Simulation summary

At the SevenNet-0 (machine-learned potential) level, GeLi$_{2}$S$_{3}$ (space group Cc, monoclinic) shows an enthalpy of formation of -0.90 eV/atom. According to TPSS, Pt4SiSn3 (space group Pm) (remark: doubtful: it includes the strain energy of another functional's geometry) has an enthalpy of formation of -0.53 eV/atom.